First-principles data

1. RhCu4Zn5 (110) surface [P4/mmm, no. 123], 8.3-Å-thick slab: BEEF-vdW density of states within about 0.2 eV of the Fermi level 0.386 states/eV per atom
2. V3Ru5 [Pbam], (100) surface, 5.2 Å film: DFT-PBEsol density of states within about 0.2 eV of the Fermi level 0.968 states/eV per atom
3. WIr3 (111) surface [Pm-3m, no. 221], 8.9-Å-thick slab: DFT-HSE06 density of states within about 0.2 eV of the Fermi level 0.430 states/eV per atom
4. rock-salt YS [Fm-3m]: DFT-r2SCAN density of states within about 0.2 eV of the Fermi level 0.438 states/eV per atom, mean Fermi velocity 9.032 10⁵ m/s
5. FeNi2, (001) film, about 9 Å thick, with Co for the outermost Fe: DFT-r2SCAN density of states within about 0.2 eV of the Fermi level 0.739 states/eV per atom, spin polarisation near the Fermi level -63.60 %, largest spin moment on one atom 3.110 μB
6. BaPdP (100) surface [I4_1md, no. 109], 4.4-Å-thick slab: DFT-PBEsol (remark: doubtful) density of states within about 0.2 eV of the Fermi level 0.483 states/eV per atom
7. TiNbWAl (110) surface [F-43m, no. 216], 11.2-Å-thick slab: DFT-PBEsol density of states within about 0.2 eV of the Fermi level 0.709 states/eV per atom
8. AgIn [P21/m], (100) surface, 9.7 Å film: DFT-HSE06 (remark: doubtful) density of states within about 0.2 eV of the Fermi level 0.274 states/eV per atom
9. Ti2NbPd8 (001) surface [C2/m, no. 12], 6.0-Å-thick slab: optB88-vdW density of states within about 0.2 eV of the Fermi level 0.693 states/eV per atom
10. diamond cubic Sn: r2SCAN+rVV10 density of states within about 0.2 eV of the Fermi level 0.033 states/eV per atom
11. CaZn2GaAl (100) surface [Imm2, no. 44], 8.1-Å-thick slab: DFT-PBEsol (remark: doubtful) density of states within about 0.2 eV of the Fermi level 0.391 states/eV per atom
12. In4SbSe3 (100) surface [I4/mmm, no. 139], 11.8-Å-thick slab: r2SCAN+D3(BJ) density of states within about 0.2 eV of the Fermi level 0.317 states/eV per atom
13. Ti2WSi2 [P4/mbm, no. 127]: DFT-r2SCAN density of states within about 0.2 eV of the Fermi level 0.370 states/eV per atom
14. RuN2 (001) surface [Pnnm, no. 58], 6.7-Å-thick slab: DFT-PBEsol density of states within about 0.2 eV of the Fermi level 0.418 states/eV per atom
15. Ti6ZnTe2 [P-62m, no. 189]: DFT-PBEsol density of states within about 0.2 eV of the Fermi level 0.847 states/eV per atom, shear modulus (Hill average) 52.03 GPa, Young's modulus (Hill average) 136.9 GPa, elastic constant C11 204.9 GPa, elastic constant C12 107.4 GPa, elastic constant C13 83.00 GPa
16. Zr6Al2P (10-10) surface [P-62m, no. 189], 19.5-Å-thick slab: DFT-r2SCAN density of states within about 0.2 eV of the Fermi level 0.840 states/eV per atom
17. RbAgGaF6 [C2], (100) surface, 5.7 Å film: DFT (LDA) density of states within about 0.2 eV of the Fermi level 0.618 states/eV per atom
18. VCo3 (311) surface [Pm-3m, no. 221], 5.2-Å-thick slab: DFT-PBEsol (remark: doubtful) density of states within about 0.2 eV of the Fermi level 1.238 states/eV per atom, spin polarisation near the Fermi level -49.10 %, largest spin moment on one atom 1.392 μB
19. Ta2NbWC3 (11-20) surface [R3m, no. 160], 6.2-Å-thick slab: DFT-r2SCAN density of states within about 0.2 eV of the Fermi level 0.551 states/eV per atom
20. Sc2PtPdGa4 [Amm2, no. 38]: DFT-PBEsol density of states within about 0.2 eV of the Fermi level 0.386 states/eV per atom, shear modulus (Hill average) 55.48 GPa, Young's modulus (Hill average) 145.1 GPa, Poisson's ratio (Hill average) 0.307, longitudinal speed of sound in a polycrystal 4.866 km/s, transverse speed of sound in a polycrystal 2.566 km/s
21. Nb3V4Sn2 (11-20) surface [P-3m1, no. 164], 4.5-Å-thick slab: DFT (LDA) density of states within about 0.2 eV of the Fermi level 1.242 states/eV per atom
22. RbO2F2 (010) surface [C2/m, no. 12], 4.4-Å-thick slab: DFT-r2SCAN density of states within about 0.2 eV of the Fermi level 0.976 states/eV per atom
23. Ba3Al2GeSi (010) surface [Imm2, no. 44], 12.5-Å-thick slab: DFT-HSE06 density of states within about 0.2 eV of the Fermi level 0.481 states/eV per atom
24. BaPtGe (001) surface [P2_13, no. 198], 6.7-Å-thick slab: DFT-r2SCAN density of states within about 0.2 eV of the Fermi level 0.524 states/eV per atom